Formula & Symmetry & System & Theory & Result \\
\hline
Mg2Pd2Al & Immm & - & PBEsol & electronic density of states near the Fermi level (within about 0.2 eV) 0.373 states/eV per atom; shear modulus (VRH average) 35.50 GPa; E$_{VRH}$ 94.44 GPa; orientationally averaged unscreened plasma frequency 6.709 eV; direction-averaged resistivity scaling figure of merit (ρ$_{0λ}$) 10.26 10⁻¹⁶ Ω m²; Voigt-Reuss-Hill Poisson ratio ν$_{VRH}$ 0.330 \\
W$_{3}$Ir$_{5}$ & #38 & using the V$_{3}$Ir$_{5}$ cell parameters & r²SCAN & electronic density of states near the Fermi level (within about 0.2 eV) 0.493 states/eV per atom \\
SrMg5 & P6/mmm & on the lattice of SrIn5 & mBEEF & electronic density of states near the Fermi level (within about 0.2 eV) 0.488 states/eV per atom \\
CaAl$_{2}$Cu$_{4}$ & #139 & - & LDA & electronic density of states near the Fermi level (within about 0.2 eV) 0.329 states/eV per atom \\
NbRuSi & I4mm & - & TM & electronic density of states near the Fermi level (within about 0.2 eV) 0.619 states/eV per atom; avg. Fermi velocity v$_{F}$ 3.807 10⁵ m/s \\
Ba$_{2}$Ir$_{2}$CuRhB$_{4}$ & #21 & - & r2SCAN+rVV10 & electronic density of states near the Fermi level (within about 0.2 eV) 0.438 states/eV per atom \\
TiRh$_{3}$ & #221 & uniaxially strained by -3% along [111] & BLYP & electronic density of states near the Fermi level (within about 0.2 eV) 1.003 states/eV per atom; avg. Fermi velocity v$_{F}$ 3.831 10⁵ m/s; E$_{strain}$ 14.91 meV atom⁻¹; uniaxial tensile stress (negative in compression) -10.79 GPa \\
ordered In$_{0.75}$Ga$_{0.25}$Bi & #121 & - & PBEsol & electronic density of states near the Fermi level (within about 0.2 eV) 0.097 states/eV per atom; shear modulus (VRH average) 15.42 GPa; E$_{VRH}$ 40.65 GPa; elastic stiffness c11 50.96 GPa; elastic stiffness c12 30.43 GPa; elastic stiffness c13 30.51 GPa \\